{"compound": "low-density non-crystalline InGaZnO₄ (mass density 4.75 g/cm³)", "system": "24 Zn atoms, pristine structure from quench run 2", "method": "DFT-r2SCAN", "remark": "not checked against measurements; a learned potential made the glass", "initial-state Zn 1s core-electron binding energy (CEBE) relative to the mean of all Zn atoms, averaged across the 4 with bonds to 3 O [eV]": 0.64, "initial-state Zn 1s core-electron binding energy (CEBE) relative to the mean of all Zn atoms, averaged across the 18 with bonds to 4 O [eV]": -0.10}
{"compound": "free-standing (011) slab of monoclinic (P21/c) HfO₂ with 8 cation layers", "system": "uncovered surfaces", "method": "r2SCAN+rVV10", "remark": "not checked against measurements", "layer-averaged bond length for cation layer 1 (layer 1 outermost, both faces averaged) [Å]": 2.062, "layer-averaged bond length for cation layer 2 (layer 1 outermost, both faces averaged) [Å]": 2.120, "layer-averaged bond length for cation layer 3 (layer 1 outermost, both faces averaged) [Å]": 2.123, "layer-averaged bond length for cation layer 4 (layer 1 outermost, both faces averaged) [Å]": 2.127}
{"compound": "H/Si(100)-(2×1) at one H per dimer atom", "system": "reaction Si-H* + HfCp(NMe2)3 → Si-Hf(C5H5)(NMe2)2* + HNMe2 (HfCp(NMe2)3 = (cyclopentadienyl)tris(dimethylamido)hafnium), 1.18 nm² supercell", "method": "r2SCAN+rVV10", "remark": "not checked against measurements", "reaction energy before product desorption, relative to the separated reactants [eV]": -0.53, "E(separated products) − E(separated reactants) [eV]": -0.13, "desorption energy E_des of the gas-phase product [eV]": 0.40}
{"compound": "OH-terminated amorphous SiO₂ (4.1 OH/nm²)", "system": "reaction O-H* + SiCl4 → O-SiCl3* + HCl (first ligand exchange), 1.45 nm² surface cell", "method": "ωB97M-V//r2SCAN+rVV10 with a CCSD(T) cluster correction", "remark": "r2SCAN+rVV10 missed its lab check on barriers; one patch of a glass that a learned potential made", "activation energy with respect to the adsorbed reactant [eV]": 1.27, "TS energy vs. separated reactants [eV]": 0.64, "E_a,rev (from adsorbed products) [eV]": 1.36, "overall kinetic barrier for reaction and desorption (largest cumulative climb between any state and a later one) [eV]": 1.27}
{"compound": "Ru (0001), bare", "system": "reaction Ru(chd)(CO)3 → Ru(chd)(CO)2* + CO* (Ru(chd)(CO)3 = tricarbonyl(1,3-cyclohexadiene)ruthenium) at a full inhibitor layer of 3-hexyne (bound by hexyne → C6H9* + ½ H2; 3.2 per nm²), less one molecule per cell,, 1.57 nm² supercell, gas pressure 10 Pa", "method": "transition-state theory on optB88-vdW//r2SCAN+rVV10", "remark": "not checked against measurements; from a constrained structure, not a true saddle; other bonds change too; the inhibitors move aside, over an unknown barrier; the rate leaves out the wait in a deeper state, so may be far too fast; the top may be a constrained point on the way into the layer; with estimated vibrations", "Arrhenius activation energy of the surface reaction starting from the adsorbed state at 250 °C [eV]": 0.59, "log10(k/s⁻¹) from the adsorbed state at 250 °C": 4.9, "log k_b (base 10, backward reaction, s⁻¹) at 250 °C": -7.0, "log10 of the reactive sticking coefficient at 250 °C": -7.4}
{"compound": "amorphous In-Zn mixed oxide with a molar In-to-Zn ratio of 1:3", "system": "O atom (neighbours Zn at 1.95 Å (which has 3 O), Zn at 1.98 Å (4 O), Zn at 2.10 Å (3 O), In at 2.22 Å (6 O), Zn at 2.41 Å (4 O); 2.23 Å from the defect) at an O vacancy holding one H (charge -1; as H on metal; the missing O was bonded to 4 Zn; nearest metals Zn at 1.3 Å, Zn at 1.7 Å, Zn at 1.7 Å, Zn at 2.8 Å and In at 3.3 Å)", "method": "HSE06 ΔSCF on r2SCAN geometries", "remark": "not checked against measurements; a learned potential made the glass; it may ionize in a larger cell; metals trap two of the electrons, and in HSE06 such forms are almost never as stable as charge +1; includes a lasting rearrangement of the glass; without the cell's charged background, about 0.2 eV higher per unit of positive charge", "O 1s core-level shift (CLS) from the mean O binding energy in the pristine film [eV]": -0.61}